Computed values

Calculations on SnBr2 (Pnma) with rev-vdW-DF2 yield a dominant Raman peak position (shifts > 50 cm⁻¹) of 133 1/cm and a maximum zone-center phonon frequency without the nonanalytic correction of 167 1/cm.
Calculations on hexagonal LiHg2 (P6/mmm) with r2SCAN yield a dominant Raman peak position (shifts > 50 cm⁻¹) of 114 1/cm and a maximum zone-center phonon frequency without the nonanalytic correction of 145 1/cm.